DFT results

r2SCAN run on monoclinic SrCo2F6 (No. 8) finished: largest atom-resolved magnetic moment = 2.57 Bohr magnetons, saturation magnetisation μ_0M_s = 0.00 T, lowest energy among non-FM spin configurations, referenced to FM = -61 meV per magnetic atom
r2SCAN run on Cu2ReO5 (P-1) finished: surface energy weighted by Wulff facet area fractions = 0.28 J m⁻², percentage area of the main crystallographic form in the equilibrium habit = 26 %, elongation of the equilibrium crystal shape = 1.35, sphericity of the Wulff shape = 0.89, 5 nm particle formation energy = -1.170 eV per atom
PBEsol run on triclinic MgAl2Si10O24 (No. 1) finished: atomic volume = 19 A^3/atom
r2SCAN run on rock salt PaN finished: theoretical density = 13.46 g/cm3, energy of cohesion = 7.37 eV per atom, DOS(E_F) = 0.553 per eV per atom
derived from HSE06, and from the study of a defect (r²SCAN, against HSE06's band edges, with one trapped carrier's self-interaction removed) run on B1 ZnO, zinc-site lithium finished: depth of the dopant acceptor level from the nearest band edge = 0.16 eV
r2SCAN run on cubic Sc2WAl3 (No. 212) finished: bulk modulus = 101 GPa
r2SCAN run on HgZn2BeTe4 (I-42m) finished: bulk modulus = 49 GPa
r2SCAN run on orthorhombic CuSbSe (No. 62), (100) surface plane, slab: large finished: adsorption energy E_ads of H at the r2SCAN level = 0.41 eV, adsorption energy E_ads of Cl at the r2SCAN level = -0.29 eV, r²SCAN adsorption energy difference ΔE_H* − ΔE_Cl* = 0.70 eV
r2SCAN run on antiperovskite Sc3InN (Pm-3m), (111) surface finished: WF = 4.2 eV
r2SCAN run on monoclinic ordered TlMg5Cd2In0.5Al0.5Se8 (No. 6) finished: theoretical density = 4.46 g/cm3, energy of cohesion = 3.23 eV per atom
r2SCAN run on monoclinic ZnScGaTiO6 (No. 10) finished: magnetic moment per atom = 0.0 μB/atom
r2SCAN run on tetragonal Mo2CdB2 (No. 119) finished: ΔE_f = -0.3 eV per atom
r2SCAN run on orthorhombic Sr2TaO4Cl (No. 57) finished: shear modulus μ = 27 GPa, modulus of elasticity = 69 GPa
G0W0@r²SCAN run on o'-P2O5 (Pnma) finished: smallest direct energy gap from single-shot GW with r²SCAN orbitals and eigenvalues = 9.36 eV, E_g,dir − E_g (G0W0 on r2SCAN) = 0.00 eV
HSEsol run on triclinic LaCu16Ga8Al7Te32 (No. 1), no spin finished: theoretical density = 5.75 g/cm3
r2SCAN run on tetragonal Ba2Ta7O9S (No. 129) finished: bulk modulus = 160 GPa
vdW-DF3-opt2 run on rhombohedral Bi2Se3 (No. 166) finished: interlayer sliding barrier = 4.21 meV/Å^2, barrier height for layer gliding (at the higher-barrier gap where there are two) = 4.21 meV/Å^2
r2SCAN run on trigonal HfTi2Ru2Ir (No. 164) finished: atomic volume = 15 A^3/atom
r²SCAN+rVV10 run on triclinic Be3GeTe5 (No. 1) finished: bulk modulus = 44 GPa
r²SCAN+U, scaled to measurement run on tetragonal Sr2CaF6 (No. 139), ion: Mn2+, site: Sr finished: r2SCAN+U-derived photon energy of Mn(II) emission = 2.36 eV
r²SCAN+U+rVV10 run on orthorhombic Cu2O (No. 67), (010) surface plane (remark: may be polar) finished: surface energy = 1.6 J m⁻²
r²SCAN+rVV10 run on trigonal Sr6Ru3O14 (No. 143) finished: shear modulus μ = 20 GPa, modulus of elasticity = 55 GPa
r2SCAN run on orthorhombic CaZn2WN4 (No. 61) finished: bulk modulus = 131 GPa
r2SCAN run on monoclinic Cs2Cu4TiMoTe4Se4 (No. 5), (001) surface plane finished: surface energy = 0.2 J m⁻²